- SnSb2S2Te2, isolated sheet, +2% biaxial strain in its plane: GGA-PBE (remark: doubtful) electron affinity 4.9 eV
- SnGeS2Se2, sheet: MS2 electron affinity 5.5 eV
- vanadium(III) oxide chloride, isolated sheet, +2% biaxial strain in its plane: HSE (remark: doubtful: this k-mesh is coarse for a metal) electron affinity 4.8 eV
- germanium phosphide, isolated sheet: HSE06@PBE electron affinity 3.7 eV
- MoSeTe, sheet: GGA-PBE (remark: doubtful) electron affinity 3.4 eV
- ZrSSe, isolated sheet: GGA-PBEsol (remark: doubtful) electron affinity 5.8 eV
- SnNBr, sheet: HSE electron affinity 4.8 eV
- HfSnN2Cl2, isolated sheet: revTPSS (remark: doubtful) electron affinity 4.8 eV
- zirconium nitride chloride, isolated sheet, +0.75% uniaxial strain in its plane, at right angles to a shortest lattice vector: GGA-PBEsol electron affinity 4.8 eV
- GeSnI4, sheet, +0.75% biaxial strain in its plane: GGA-PBE electron affinity 4.0 eV
- molybdenum diselenide, isolated sheet, -1% biaxial strain in its plane: RPBE electron affinity 3.8 eV
- InSbTe3, isolated sheet: BLYP (remark: doubtful) electron affinity 4.4 eV